First-principles data

* monoclinic hafnium oxide [P21/c], F-Nb pair (F_i–Nb_Hf), charge -1, spin 1/2, about C1 symmetry, nucleus: F with 2 Hf at 2.14 to 2.25 Å, 4 O at 2.26 to 2.46 Å and 1 Nb at 2.50 Å, part of the defect, 2.5 Å from the atom with the most spin: PBEsol on HSE06 geometries (remark: in a test radical the isotropic part was over 25% off the all-electron value) isotropic part of the fluorine-19 hyperfine coupling 6.05 MHz, ¹⁹F dipolar hyperfine coupling T (A∥ = A_iso + 2T) 6.38 MHz